Task: estimate the optB86b-vdW result for Hf4Ti4BiAsSb2 [No. 38] (remark: doubtful: it includes the strain energy of another functional's geometry).
Answer: formation energy referenced to the I4mm phases of Hf2Ti2BiSb and Hf2Ti2AsSb 26.04 meV atom⁻¹